Computed values

A neutral vacant copper site (VCu) in Al₂CuIr [Pmmm] (in-plane strain: -3% biaxial, plane: (100), cell size: 32 atoms, μ_i = μ_i(pure element)) was studied in GGA-PBE, where its formation energy equals 0.33 eV.